Calculated properties

GaAs<sub>5</sub>Se<sub>6</sub>Te<sub>3</sub> (space group P3m1, No. 156), +1.5% isotropic strain within the (0001) plane; GW (G0W0 from HSE06) (remark: doubtful: the result may have an error that comes from the set-up or the analysis); theoretical E<sub>g</sub>^dir: 0.749 eV
γ-Y2Si2O7 (space group P21/c); DFT-HSE06; theoretical E<sub>g</sub>^dir: 6.807 eV
GaBr<sub>2</sub> (space group C2/m, No. 12), P = 3 GPa; DD-PBE0; theoretical E<sub>g</sub>^dir: 3.798 eV; median optical transition energy: 8.160 eV
C5H4Br2OS2 (space group C2/c), at 1 GPa; GW (G0W0 from PBE); theoretical E<sub>g</sub>^dir: 4.135 eV
Cd<sub>6</sub>S<sub>3</sub>SeTe<sub>2</sub> (space group Cm, No. 8); DFT-HSE06; theoretical E<sub>g</sub>^dir: 1.189 eV
ordered CuIn<sub>0.5</sub>Al<sub>0.5</sub>O<sub>2</sub> (space group P2/m, No. 10), P = 1.5 GPa; DFT-PBEsol; theoretical E<sub>g</sub>^dir: 1.196 eV
In<sub>3</sub>GaAl<sub>3</sub>N<sub>7</sub> (space group R3m, No. 160); DFT (LDA); theoretical E<sub>g</sub>^dir: 0.756 eV
SrZnSi<sub>2</sub>O<sub>6</sub> (space group R-3, No. 148), in the SrZnC<sub>2</sub>O<sub>6</sub> lattice; DFT-HSE06; theoretical E<sub>g</sub>^dir: 6.393 eV; direction-averaged hole mass m<sub>h</sub> (harmonic mean): 1.765 m_0
C<sub>2</sub>H<sub>4</sub>N<sub>2</sub>S<sub>2</sub> (space group P2<sub>1</sub>/c, No. 14); HSE06+D3(BJ); theoretical E<sub>g</sub>^dir: 3.227 eV; direction-averaged hole mass m<sub>h</sub> (harmonic mean): 1.817 m_0
ordered Cu<sub>2</sub>GeTe<sub>0.5</sub>S<sub>0.5</sub>Se<sub>2</sub> (space group Cm, No. 8), -2% isotropic strain within the (010) plane; HSE12; theoretical E<sub>g</sub>^dir: 1.315 eV
BaLaAlS4 (space group P21/m); M11; theoretical E<sub>g</sub>^dir: 7.647 eV
NaBa<sub>4</sub>Ta<sub>3</sub>O<sub>12</sub> (space group Im-3m, No. 229), under +4.5% shear between [110] and [001]; DFT-r2SCAN; theoretical E<sub>g</sub>^dir: 3.387 eV
C<sub>18</sub>H<sub>12</sub>N<sub>4</sub> (space group P-1, No. 2), +3% biaxial strain in (001), no Poisson relaxation; optB86b-vdW; theoretical E<sub>g</sub>^dir: 1.724 eV
BaNiF<sub>6</sub> (space group R-3m, No. 166), +3% isotropic strain within the (0001) plane; DFT (LDA); theoretical E<sub>g</sub>^dir: 1.250 eV
Sr<sub>2</sub>SnH<sub>8</sub> (space group C2/m, No. 12); DFT-HSE06; theoretical E<sub>g</sub>^dir: 3.558 eV
C3H5N9 (space group P-1), -1.5% biaxial strain in the (001) plane; evGW0@r²SCAN; theoretical E<sub>g</sub>^dir: 6.956 eV
MgCdSn2Sb4 (space group I-4), on the lattice of MgZnSn2Sb4; DFT-HSE06; theoretical E<sub>g</sub>^dir: 0.825 eV
rock-salt CdO, +1% isotropic strain within the (001) plane; DFT-HSE06 (remark: doubtful); theoretical E<sub>g</sub>^dir: 2.083 eV [experimental value: unstrained CdO (Fm-3m): smallest direct gap 2.3 eV (approximate)]
half-Heusler YNiSb; GW (G0W0 from PBE); theoretical E<sub>g</sub>^dir: 1.652 eV
Al<sub>2</sub>Ti<sub>2</sub>O<sub>7</sub> (space group C2/c, No. 15), uniaxial strain ε = +0.75% along [001]; DFT-HSE06; theoretical E<sub>g</sub>^dir: 5.449 eV
CsYHgSe<sub>3</sub> (space group Cmcm, No. 63); GW (G0W0 from HSE06); theoretical E<sub>g</sub>^dir: 2.799 eV [experimental value: band gap 2.54 eV (orthorhombic, single crystal, (001) face, measured on (001) crystal face)]
Cs<sub>2</sub>SiF<sub>6</sub> (space group Fm-3m, No. 225); SCAN; theoretical E<sub>g</sub>^dir: 8.030 eV
LuHfNO2 (space group Imma); TASK; theoretical E<sub>g</sub>^dir: 2.169 eV
YScRh<sub>2</sub>Te<sub>2</sub> (space group P-4m2, No. 115); GW (G0W0 from HSE06); theoretical E<sub>g</sub>^dir: 0.778 eV